CaMg6Ga2 (P4/mmm) by r²SCAN => interband contribution to ε2 at 0.5 eV 86, interband contribution to ε2 at 0.75 eV 65, interband contribution to ε2 at 1 eV 41, interband contribution to ε2 at 1.25 eV 36, interband contribution to ε2 at 1.5 eV 35, interband contribution to ε2 at 2 eV 20
Sn4IrRhBa2 (Amm2) by r²SCAN => interband contribution to ε2 at 3 eV 11, interband contribution to ε2 at 5 eV 7.1
In3Pd2RuMg3 (P-62m) by r²SCAN => interband contribution to ε2 at 3 eV 9.7, interband contribution to ε2 at 5 eV 5.6
ZnZrGe2 (P4/nmm) by r²SCAN => interband contribution to ε2 at 3 eV 20, interband contribution to ε2 at 5 eV 14
Rh2MgSi (Fm-3m) by r²SCAN => interband contribution to ε2 at 0.5 eV 11, interband contribution to ε2 at 0.75 eV 22, interband contribution to ε2 at 1 eV 22, interband contribution to ε2 at 1.25 eV 21, interband contribution to ε2 at 1.5 eV 18, interband contribution to ε2 at 2 eV 14
ZnCu2Ni (I-4m2) by r²SCAN => interband contribution to ε2 at 3 eV 9.2, interband contribution to ε2 at 5 eV 7.0
Y5TiAs6 (C2/m) by r²SCAN => interband contribution to ε2 at 3 eV 11, interband contribution to ε2 at 5 eV 8.9
Ir2LaSi2N (I4/mmm) by r²SCAN => interband contribution to ε2 at 3 eV 11, interband contribution to ε2 at 5 eV 7.7
V2CaAs2 (I4/mmm) by r²SCAN => interband contribution to ε2 at 0.5 eV 19, interband contribution to ε2 at 0.75 eV 15, interband contribution to ε2 at 1 eV 24, interband contribution to ε2 at 1.25 eV 15, interband contribution to ε2 at 1.5 eV 13, interband contribution to ε2 at 2 eV 13
ScZrTi (P-6m2) by r²SCAN => interband contribution to ε2 at 3 eV 15, interband contribution to ε2 at 5 eV 7.6
LiNi4Cd (F-43m) by r²SCAN => interband contribution to ε2 at 0.5 eV 127, interband contribution to ε2 at 0.75 eV 73, interband contribution to ε2 at 1 eV 41, interband contribution to ε2 at 1.25 eV 32, interband contribution to ε2 at 1.5 eV 21, interband contribution to ε2 at 2 eV 18
Co6Mn2C (Fm-3m) by r²SCAN => interband contribution to ε2 at 0.5 eV 71, interband contribution to ε2 at 0.75 eV 46, interband contribution to ε2 at 1 eV 29, interband contribution to ε2 at 1.25 eV 23, interband contribution to ε2 at 1.5 eV 23, interband contribution to ε2 at 2 eV 21